According to r²SCAN, an O atom (bonded to 1 In and 3 Zn; 3.27 Å from the defect) at an O vacancy holding one H (charge +1; as H on metal; the missing O was bonded to 2 In and 2 Zn; nearest metals Zn at 1.9 Å, In at 2.1 Å, In at 2.3 Å, Zn at 2.9 Å and Zn at 3.5 Å) in a-In-Zn-O (cation ratio In:Zn = 1:2) (remark: not checked against measurements; a learned potential made the glass; without the cell's charged background, about 0.2 eV higher per unit of positive charge; with the core hole its sign may differ) has an initial-state chemical shift of the O 1s binding energy from its mean in the defect-free film of 0.18 eV and a defect-induced initial-state shift in the O 1s binding energy of the same atom of 0.09 eV.
According to LDA, monolayer MoSe₂ on monolayer WSe₂ at 0° twist with AbA CaC stacking (sites labeled bottom to top, uppercase for anions, layers strained to the same lattice parameter, carriers induced equally by top and bottom gates, Fermi-Dirac occupations at 300 K, frozen geometry) (remark: not checked against measurements; rough if the carriers fill a light pocket) has a Fermi energy minus valence-band-edge energy at a sheet hole density of 3×10¹³ cm⁻² of -47 meV, a Fermi energy minus valence-band-edge energy at a sheet hole density of 1×10¹³ cm⁻² of 3 meV, a Fermi energy minus valence-band-edge energy at a sheet hole density of 0.3×10¹³ cm⁻² of 40 meV, a μ − E_CBM at an areal electron density of 0.3×10¹³ cm⁻² of -68 meV, a μ − E_CBM at an areal electron density of 1×10¹³ cm⁻² of -34 meV and a μ − E_CBM at an areal electron density of 3×10¹³ cm⁻² of 1 meV.
At the r2SCAN + Boltzmann transport with a constant mean free path level, orthorhombic La₃Tl₅ intermetallic (Cmcm, no. 63) (structure optimized with r2SCAN, axes chosen so that c > a > b) (remark: this method missed its lab check; the bands' parts of the mean Hall coefficient nearly cancel, so unequal scattering could change even its sign) shows an ordinary R_H at 295 K (H ∥ a, low-field limit, negative if electron-like) of -6.21 ×10⁻¹⁰ m³/C, an ordinary low-field Hall coefficient R_H for B ∥ b at 295 K (negative for electrons) of -2.87 ×10⁻¹⁰ m³/C, a normal Hall coefficient at 295 K in a weak magnetic field parallel to c (negative for n-type conduction) of -0.406 ×10⁻¹⁰ m³/C and an orientationally averaged weak-field ordinary Hall coefficient at 295 K of -3.16 ×10⁻¹⁰ m³/C.
According to LAK on r2SCAN+rVV10 geometries, 2H-MoS₂:Ta (P63/mmc, [Ta] = 3.7×10²⁰ cm⁻³, 2% of Mo sites) (layered crystal in bulk form, neutral dopant superlattice, r2SCAN+rVV10 cell parameters of the undoped host, SOC excluded) (remark: not checked against measurements) has a band velocity at E_F normalised to the undoped value after correction for band folding by the dopant array of 0.97, a spectral weight of the unfolded band at the Fermi surface of 87 %, a relative Ta weight in the band's Fermi-surface states of 3.0 % and a wavefunction weight of the undoped band on the replaced atom at k_F of 1.4 %.